We ran r2SCAN+rVV10 on TlTaBr6 (C2/c, monoclinic) and found that its mean net atomic charge of Tl from Bader analysis is 0.74 e, its mean net atomic charge of Ta from Bader analysis is 2.31 e and its mean net atomic charge of Br from Bader analysis is -0.51 e. We ran r2SCAN+rVV10 on GaSnON (Pca21, orthorhombic) and found that its mean net atomic charge of Ga from Bader analysis is 1.71 e, its mean net atomic charge of Sn from Bader analysis is 1.28 e, its mean net atomic charge of O from Bader analysis is -1.35 e and its mean net atomic charge of N from Bader analysis is -1.65 e. When La8O5N3 (R-3m, rhombohedral) is calculated with r2SCAN, the mean net atomic charge of La from Bader analysis is 1.63 e, the mean net atomic charge of O from Bader analysis is -1.48 e and the mean net atomic charge of N from Bader analysis is -1.87 e. We ran r2SCAN on BaAg4In (F-43m, cubic) and found that its mean net atomic charge of Ba from Bader analysis is 1.19 e, its mean net atomic charge of Ag from Bader analysis is -0.27 e and its mean net atomic charge of In from Bader analysis is -0.10 e. When KLiScCl5 (C2/c, monoclinic) is calculated with r2SCAN+rVV10, the mean net atomic charge of K from Bader analysis is 0.88 e, the mean net atomic charge of Li from Bader analysis is 0.90 e, the mean net atomic charge of Sc from Bader analysis is 2.03 e and the mean net atomic charge of Cl from Bader analysis is -0.76 e. We ran r2SCAN+rVV10 on C13H14O2S2 (P-1, triclinic) and found that its mean net atomic charge of C from Bader analysis is 0.08 e, its mean net atomic charge of H from Bader analysis is 0.07 e, its mean net atomic charge of O from Bader analysis is -1.19 e and its mean net atomic charge of S from Bader analysis is 0.19 e. When BaGeSi (P213, cubic) is calculated with r2SCAN, the mean net atomic charge of Ba from Bader analysis is 1.25 e, the mean net atomic charge of Ge from Bader analysis is -0.75 e and the mean net atomic charge of Si from Bader analysis is -0.50 e. We ran r2SCAN on ordered NbRuSb0.5As0.5 (Pm, monoclinic) and found that its mean net atomic charge of Nb from Bader analysis is 1.29 e, its mean net atomic charge of Ru from Bader analysis is -0.94 e, its mean net atomic charge of Sb from Bader analysis is -0.15 e and its mean net atomic charge of As from Bader analysis is -0.55 e. When NdTeCl (P4/nmm, tetragonal) is calculated with r2SCAN+rVV10, the mean net atomic charge of Nd from Bader analysis is 1.90 e, the mean net atomic charge of Te from Bader analysis is -1.12 e and the mean net atomic charge of Cl from Bader analysis is -0.78 e. We ran r2SCAN on Nb3Cl7 (Cmce) and found that its mean net atomic charge of Nb from Bader analysis is 1.39 e and its mean net atomic charge of Cl from Bader analysis is -0.60 e. When PrSF (P4/nmm, tetragonal) is calculated with r2SCAN, the mean net atomic charge of Pr from Bader analysis is 2.14 e, the mean net atomic charge of S from Bader analysis is -1.30 e and the mean net atomic charge of F from Bader analysis is -0.85 e. When BiCrNbO6 (Cmm2, orthorhombic) is calculated with r2SCAN+U, the mean net atomic charge of Bi from Bader analysis is 2.33 e, the mean net atomic charge of Cr from Bader analysis is 1.94 e, the mean net atomic charge of Nb from Bader analysis is 2.86 e and the mean net atomic charge of O from Bader analysis is -1.19 e.